Compound  Space group  Theory  Polycrystalline P-wave velocity [km/s]  Transverse wave speed c<sub>T</sub> in a polycrystalline solid [km/s]  θ<sub>D</sub>^el [K]
Heusler TaRu<sub>2</sub>Al  Fm-3m  MACE-MPA-0 (machine-learned potential)  6.509  3.548  480.3
Mo<sub>2</sub>AgTe<sub>4</sub>  Fd-3m  PET-OMat-S (machine-learned potential)  3.145  1.624  176.9